Simulation summary

According to GGA-PBEsol, FeRu$_{3}$P$_{4}$ [C2] (remark: doubtful: the cell and its end members may not have kept one structure) has a ΔH$_{mix}$ relative to RuP (Immm) and FeP (Immm) of 25.47 meV atom⁻¹.